Simulation summary

low-density a-InGaZnO4 model with ρ = 5.24 g·cm⁻³, In atom (with a share of the trapped electrons; neighbours O at 2.16, 2.21, 2.29 and 2.62 Å; nearest metal Zn at 3.09 Å; 3.19 Å from the defect) at an O vacancy holding one H (charge -1; as H on metal; the missing O was bonded to 1 In, 1 Ga and 1 Zn; nearest metals Ga at 1.7 Å, Zn at 1.9 Å, Zn at 2.9 Å, In at 3.2 Å and In at 3.6 Å) by LAK ΔSCF on r2SCAN geometries (remark: not checked against measurements; a learned potential made the glass; it may ionize in a larger cell; metals trap two of the electrons, and in HSE06 such forms are almost never as stable as charge +1; without the cell's charged background, about 0.2 eV higher per unit of positive charge) => In 3d core-level binding energy shift relative to the In average in the defect-free film -1.23 eV